{"formula": "tetragonal SrMg2AuGa", "sg": "I4mm, tetragonal", "xc": "M06-SX", "computed energy band gap [eV]": 0.00}
{"formula": "cubic LiAuTe", "sg": "F-43m, cubic", "xc": "r2SCAN meta-GGA", "formation energy per atom [eV atom⁻¹]": -0.64}
{"formula": "tetragonal RuCu2Al4", "sg": "I4/mmm, tetragonal", "xc": "MACE-MPA-0 (machine-learned potential)", "second-order elastic constant C44 [GPa]": 90.98, "Poisson's ratio (Voigt–Reuss–Hill average)": 0.300, "longitudinal sound velocity v_l (polycrystalline) [km/s]": 6.462, "transverse elastic wave velocity in the polycrystal [km/s]": 3.453, "Debye temperature Θ_D from the average sound velocity [K]": 468.7}
{"formula": "TiVCo2As2", "sg": "P-4m2", "xc": "MS0", "magnetization M [μB per atom]": 0.17}
{"formula": "monoclinic GeBiTe2Se", "sg": "C2, monoclinic", "xc": "r²SCAN+D3(BJ)", "smallest first-neighbour distance of germanium [Å]": 2.379, "longest Ge–X distance (X = first-shell neighbor) [Å]": 2.590}
{"formula": "Ga2Al4PNAs4", "sg": "Cm", "case": "+4.5% shear strain between [001] and [010]", "xc": "HSE06 hybrid DFT", "computed energy band gap [eV]": 1.06}
{"formula": "monoclinic titanium orthosilicate", "sg": "P2/c, monoclinic", "xc": "r2SCAN meta-GGA", "remark": "doubtful", "hole effective mass m_h* harmonically averaged over directions [m_0]": 1.639}
{"formula": "orthorhombic Zr2Nb2CN3", "sg": "Cmmm, orthorhombic", "xc": "GGA-PBEsol", "formation energy per atom [eV atom⁻¹]": -1.35}
{"formula": "tetragonal Y2BiO2", "sg": "I4/mmm, tetragonal", "case": "+1.5% uniaxial strain along [100]", "xc": "PET-OMat-S (machine-learned potential)", "min. optical phonon freq. at Γ (imag. as negative) [cm^-1]": 57.75}
{"formula": "trigonal KGeSb", "sg": "P3m1, trigonal", "xc": "HSE12", "computed E_g^dir [eV]": 0.698}
{"formula": "InGa2P3", "sg": "Cmc21", "case": "+2.4% biaxial strain in the (100) plane, other dimensions held", "xc": "r2SCAN meta-GGA", "average nearest-neighbor distance ⟨d_NN⟩ [Å]": 2.429, "smallest first-neighbour distance of phosphorus [Å]": 2.397, "longest P–X distance (X = first-shell neighbor) [Å]": 2.602}
{"formula": "tetragonal indium antimonide", "sg": "P4/nmm, tetragonal", "xc": "HSE06+D3(BJ)", "remark": "doubtful", "average electron speed at the Fermi level [10⁵ m/s]": 7.217}